formula & symmetry & system & method & remark & mean electron mass [electron masses] \\
\hline
CuAgSb$_2$O$_4$ & P1, No. 1 & - & DFT-PBEsol & doubtful: it relaxed to a cell whose proportions differ from the given one's by over 8% & 0.54 \\
ordered Ga$_{0.8}$Al$_{0.2}$As & I-4, No. 82 & +0.5% biaxial strain in the (001) plane & DFT-PBEsol & - & 0.04 \\
LaInS$_2$ & R-3m, No. 166 & -3% biaxial strain in the (0001) plane & DFT-HSE06 & - & 0.93 \\
ScAlBr6 & Fm-3m & on the lattice of ScGaBr6 & PBEsol+SOC & - & 0.49 \\